{"formula": "silanol-terminated alpha-cristobalite SiO2 (101) surface, 4.9 OH nm⁻², all single silanols", "case": "etch step (*NH)(*O)2SiF + HCl(g) → (*O)2SiClF···*NH2 (HCl adding across the Si-N back bond; NH in place of one of the site's O neighbours), cell area 1.63 nm²", "xc": "r2SCAN+rVV10", "bond length of the newly formed Si–Cl bond in the product state [Å]": 2.28, "bond length of the newly formed N–H bond in the product state [Å]": 1.02}
{"formula": "Si(111), with one OH on each top Si atom", "case": "etch step (*Si)3Si(OH) + HCl(g) → (*Si)3SiCl + H2O(g) (HCl replacing OH), 1.15 nm² cell", "xc": "r2SCAN+rVV10", "d(Si–Cl) of the new bond in the product [Å]": 2.11}